{"compound": "AuPt2Y3", "space_group": "P4/mmm, no. 123", "method": "r2SCAN", "electric field gradient Vzz at Pt [×10²¹ V/m²]": -2.35, "EFG asymmetry parameter η at the Pt site": 0.00, "electric field gradient Vzz at Au [×10²¹ V/m²]": 3.61, "EFG asymmetry parameter η at the Au site": 0.00, "abs(CQ) for Au [MHz]": 47.8, "highest ν_NQR(Au) [MHz]": 23.9}
{"compound": "F7Gd2Rb", "space_group": "Cmmm, no. 65", "method": "r2SCAN + SOC", "magneto-crystalline anisotropy energy density K_MCA [MJ/m³]": 0.16, "MAE [meV per magnetic atom]": 0.090}
{"compound": "IrLa2Pt3Si4", "space_group": "P-4m2, no. 115", "method": "r2SCAN", "abs(CQ) for Ir [MHz]": 344, "highest ν_NQR(Ir) [MHz]": 172}
{"compound": "clinopyroxene O3SiZn", "system": "Zn_i, Δμ at the growth limit of lowest defect ΔHf", "method": "r2SCAN with HSE06 band edges", "remark": "further charges may be stable", "E_form at the VBM (q = +1) [eV]": -0.30}